## Co₂Y₆Zn (Immm, #71), Hf_{Y} (13-fold site), 1 in 24
PET-OMAD-S (machine-learned potential) results
energy of substitution: 0.3 eV

## ZrNiBi (F-43m), Pt substituting for Ni, 1 in 8
SevenNet-l3i5 (machine-learned potential) results
energy of substitution: -1.1 eV

## AgK₂Sb (Cmcm, #63), Zn_{Ag}, 1 in 8
DFT (PBEsol) results
remark: doubtful
energy of substitution: 0.7 eV

## Al₃GePd₃Pt (R3, #146), In_{Pd}, 1 in 12
mBEEF results
remark: doubtful: it includes the strain energy of another functional's geometry
energy of substitution: 3.5 eV

## TlSe-type InGaTe2 (I4/mcm), Co substituting for In, 1 in 8
HSE06 hybrid DFT results
remark: doubtful: it includes the strain energy of another functional's geometry
energy of substitution: 1.8 eV

## iron dititanate (P-1, #2), F_{O} (next to 2 Fe and 2 Ti), 1 in 20
DFT (PBEsol) results
remark: doubtful: it relaxed to a cell whose proportions differ from the given one's by over 8%
energy of substitution: -0.2 eV

## Pd₂PtSe₂Te₄ (Cm, #8), Cl_{Se} (next to 3 Pd), 1 in 6
optB86b-vdW results
remark: doubtful: it includes the strain energy of another functional's geometry
energy of substitution: -0.4 eV

## sulvanite-type copper vanadium selenide, Zn_{Cu}, 1 in 12
SevenNet-0 (machine-learned potential) results
energy of substitution: -0.5 eV

## carbon (Fd-3m, #227), Cl_{C}, 1 in 54
SCAN results
remark: doubtful: it includes the strain energy of another functional's geometry
energy of substitution: 15.4 eV

## ordered In₀.₇₅Al₀.₂₅As₀.₇₅Sb₀.₂₅ (Pmm2, #25), P_{Sb}, 1 in 4
AM05 results
remark: doubtful: it includes the strain energy of another functional's geometry
energy of substitution: -0.5 eV

## CsCl-type ruthenium monosilicide (Pm-3m, #221), Re_{Si}, 1 in 16
HSE06 hybrid DFT results
energy of substitution: 3.7 eV

## Ca₆MoO₈ (I4/mmm, #139), Cu_{Ca}, 1 in 12
DFT (PBEsol) results
energy of substitution: 4.7 eV

## Cu₄PdYb (F-43m, #216), Ca_{Yb}, 1 in 4
r2SCAN+SOC results
energy of substitution: 0.6 eV

## AgHg2InTe4 (I-42m), Bi substituting for Te, 1 in 16
r2SCAN meta-GGA results
energy of substitution: 1.2 eV

## CdGeO3 perovskite (Pnma), Bi substituting for Ge, 1 in 8
r2SCAN+rVV10 results
energy of substitution: 3.6 eV

## Ta5GaB2 (Fmmm), N substituting for B, 1 in 8
PET-OMAD-S (machine-learned potential) results
energy of substitution: 0.6 eV